Computed values

free-standing HfO2 slab (parent phase: antipolar orthorhombic Pbca, orientation: (211), cation layers: 5), reference cell for hkl: 10.0 × 5.2 × 5.0 Å, adsorbate loading per face: 8 H2O per 89 Å² by r2SCAN+rVV10 (remark: not checked against measurements) => surface stress along the 7.25 Å cell edge (tensile positive) 0.76 N/m, surface stress in the in-plane direction orthogonal to the 7.25 Å edge of the surface cell (positive values tensile) 0.21 N/m, shear surface stress along the 7.25 Å cell edge (absolute value) 0.06 N/m